Computed values

At the DFT-PBEsol level, tetragonal Ca2TiGeO6 [#87] (remark: doubtful: the cell and its end members may not have kept one structure) shows a mixing energy relative to CaTiO3 and CaGeO3 in the I4/mcm structure of -23.08 meV/atom.